Calculated properties

Cd3Hg3S2Se4 in P3m1 by r²SCAN (remark: without LO-TO splitting) -> highest zone-center phonon 275 cm-1
Y3Rh2Ag in P4/mmm, +1.5% biaxial strain in the (001) plane by HSE06 (remark: without LO-TO splitting) -> highest zone-center phonon 190 cm-1